Simulation summary

| compound | theory | remark | adsorption energy from the free atom (negative if bound) [eV] |
|---|---|---|---|
| one Mo atom adsorbed on the Cu(111) slab with an applied equibiaxial tensile strain of 3% | RPBE | the same calculation in r2SCAN+rVV10 missed its lab check on metal adatoms | -1.961 |